| Crystal | Symmetry | Functional | Bulk modulus B0 [GPa] |
|---|---|---|---|
| Sc5Se4S | R-3m | r2SCAN+rVV10 | 94 |